Calculated properties

Within HSE06, the Be-Ge pair (Be_Al–Ge_Al) in wurtzite aluminium nitride (space group P6_3mc) (charge -1, spin 1/2, about Cs symmetry, nucleus: Al with 4 N at 1.89 to 1.91 Å, 2.94 Å from the atom with the most spin, mean of 2 alike, the higher in isotropic coupling's size of 2 such) (remark: this charge is never the stable one) is found to have a quadrupole coupling eQVzz/h of ²⁷Al of -2.04 MHz, a field-gradient asymmetry η of 0.45, a net spin on the atom (in its Voronoi cell) of 0.034 electrons, a net s spin on the atom (in its PAW sphere) of -0.001 electrons, a net p spin on the atom (in its PAW sphere) of 0.001 electrons and a net d spin on the atom (in its PAW sphere) of 0.003 electrons.